First-principles data

| crystal | space group | case | functional | result | experimental value |
|---|---|---|---|---|---|
| NaZn2BeGaSe5 | P212121, orthorhombic | - | r²SCAN | ρ_calc 4.79 g cm⁻³; energy above the lowest-energy combination of other phases 52 meV atom⁻¹; cohesive energy of the solid 3.21 eV per atom | - |
| AlPO4 | R-3, rhombohedral | - | r²SCAN+rVV10 | E_form -2.85 eV per atom | AlPO4 (phase not stated): formation enthalpy = -1733.8 kJ/mol, or -2.9949 eV/atom (single crystal, 298 K) |
| Zn2Hf4N3 | P-3m1 | - | r²SCAN | ρ_calc 11.91 g cm⁻³; cohesive energy of the solid 6.03 eV per atom; D(EF) 0.209 per eV per atom | - |
| HfTa3Ge2C3 | P3m1, trigonal | - | r²SCAN+rVV10 | ρ_calc 12.42 g cm⁻³; energy above the lowest-energy combination of other phases 52 meV atom⁻¹; cohesive energy of the solid 7.60 eV per atom; D(EF) 0.22 per eV per atom | - |
| Re3C2 | P63/mmc, hexagonal | - | r²SCAN | total magnetic moment per atom 0.00 μB per atom | - |
| Hf2Ti7VN10 | Pm, monoclinic | spin-unpolarized | r²SCAN | ρ_calc 7.40 g cm⁻³; cohesive energy of the solid 6.74 eV per atom; D(EF) 0.439 per eV per atom | - |
| tialite (Al2TiO5) | - | - | HSE | calculated VBM–CBM gap 4.76 eV | - |
| Sr2CdF6 | I4/mmm, tetragonal | (102) surface plane | r²SCAN+rVV10 | specific surface energy 0.62 J/m^2 | - |
| Cd(OH)F | P63mc | - | r²SCAN+rVV10 | electron density-of-states effective mass 0.39 mₑ; density of states effective mass of holes mdh 4.92 mₑ; smallest splitting between the lowest and next conduction bands near the conduction band minimum 2.21 eV; effective electron mass mn* in the direction of lowest mass 0.36 mₑ; effective electron mass mn* in the direction of largest mass 0.47 mₑ; splitting between the spin-up and spin-down conduction band minima 0.00 eV | - |
| RhAgHgSn | F-43m, cubic | - | r²SCAN+rVV10 | G 17 GPa; E-modulus 48 GPa | - |
| Sr2PbSnTe4 | R-3m | - | r²SCAN+rVV10 | average volume per atom 35.3 Å³/atom | - |
| K2NiCu4F2 | P4/nmm | - | r²SCAN | G 18 GPa; E-modulus 47 GPa | - |